Computed values

Within DFT (PBEsol), AlN (space group P6_3mc) (wurtzite phase, under uniaxial tensile stress in the [0001] direction) (remark: not checked against measurements) is found to have an engineering tensile strain at the peak stress of 16.4 %. Within r2SCAN meta-GGA, Al (space group Fm-3m) ([210] tensile deformation with full transverse and shear relaxation) (remark: not checked against measurements) is found to have an engineering tensile strain at the peak stress of 12.5 %. Within DFT (PBEsol), MgO (space group Fm-3m) ([110] tensile deformation with full transverse and shear relaxation) (remark: not checked against measurements; in r2SCAN an instability sets in before the peak) is found to have an engineering tensile strain at the peak stress of 27.5 %. TiSi2 (space group Fddd) (C54 structure, axes b < a < c, in tension along [110], other stresses relaxed) was studied in RPBE (remark: not checked against measurements), where its engineering tensile strain at the peak stress equals 15.8 %. Mo (space group Im-3m) ([110] tensile deformation with full transverse and shear relaxation) was studied in RPBE (remark: not checked against measurements; in r2SCAN an instability sets in before the peak), where its engineering tensile strain at the peak stress equals 30 %. Within RPBE, TiN (space group Fm-3m) ([100] tensile deformation with full transverse and shear relaxation) (remark: not checked against measurements; in r2SCAN an instability sets in before the peak) is found to have an engineering tensile strain at the peak stress of 12.5 %. SiC (space group F-43m) (in tension along [110], other stresses relaxed) was studied in RPBE (remark: not checked against measurements), where its engineering tensile strain at the peak stress equals 30 %. Within DFT (PBEsol), GaAs (space group F-43m) ([110] tensile deformation with full transverse and shear relaxation) (remark: not checked against measurements) is found to have an engineering tensile strain at the peak stress of 20 %. Within DFT (PBEsol), CaF2 (space group Fm-3m) (CaF2-type, under uniaxial tensile stress along [100]) (remark: not checked against measurements; in r2SCAN an instability sets in before the peak) is found to have an engineering tensile strain at the peak stress of 50 %.